First-principles data

- trigonal Cs2UI6 (#164), (10-10) face, t_film = 7.1 Å: PBEsol maximum atom-resolved spin moment 2.154 Bohr magnetons
- monoclinic HfTiN (#12), (001) face, t_film = 4.8 Å: SevenNet-l3i5 (machine-learned potential) surface energy per unit area 1.0 J m-2
- Rb4Cu3AuO8 (Cm): r²SCAN electron band mass 1.61 m_0
- tetragonal CaPt2O4 (#131), neutral N_i, 28-atom cell, chemical potentials of the pure elements: r2SCAN+SOC (remark: doubtful: it includes the strain energy of another functional's geometry) formation energy 2.6 eV
- orthorhombic ScZrGe4 (#38), (010) face, t_film = 7.6 Å: PBEsol electronic DOS in a window of about ±0.2 eV centered on the Fermi energy 0.644 states/eV per atom
- rhombohedral ordered GeS0.4Se0.4Te0.2 (#160): HSE06 lattice parameter along the a axis 3.916 Å, cell length c 52.28 Å
- orthorhombic SrGa2Se2Te2 (#66), Sb_Se, on 1 of 8 sublattice sites: r2SCAN+rVV10 total spin magnetic moment of the cell 1 Bohr magnetons, maximum atom-resolved spin moment 0.316 Bohr magnetons
- orthorhombic Sr2PdCu3Sn4 (#21), Ca_Sr, on 1 of 6 sublattice sites: r²SCAN lattice parameter along the a axis 6.437 Å, lattice parameter b 6.466 Å, cell length c 10.70 Å, mean dopant-site bond length (CN = 18) 3.541 Å, relative change in mean atomic volume -0.786 %
- Rh2CuGe (Fm-3m), neutral Cu-on-Ge antisite, 32-atom cell: r²SCAN electronic DOS in a window of about ±0.4 eV centered on the Fermi energy 0.619 states/eV per atom
- Ti2Nb3CN4 (P-6m2), neutral Ti vacancy, 40-atom cell: HSE06 electronic DOS in a window of about ±0.4 eV centered on the Fermi energy 0.230 states/eV per atom
- ScPd (Cmcm), (110) surface, 9.4 Å film: r²SCAN mean nearest-neighbour distance 2.681 Å, distance between the top and bottom atomic planes of the slab 8.277 Å, smallest interatomic separation 2.638 Å
- tetragonal Pd10InHgSe2 (#139): PET-MAD-S 1.6 (machine-learned potential) formation energy from the elements -0.3 eV/atom
- Sr5CaZn4 (P4/mmm): LDA electronic DOS in a window of about ±0.2 eV centered on the Fermi energy 0.673 states/eV per atom
- TiAl2 (Cmmm), As substituting for Al (site 3 of 3), 1 in 24: PET-OMat-S (machine-learned potential) ΔE_sub 0.2 eV
- tetragonal BaZn2Si2 (#139), (100) face, t_film = 6.7 Å: PBEsol+D3 workfunction 3.6 eV
- rutile iridium oxide: r²SCAN formation energy from the elements -0.9 eV/atom; vs experimental value: formation enthalpy -242.7 kJ/mol (298.15 K)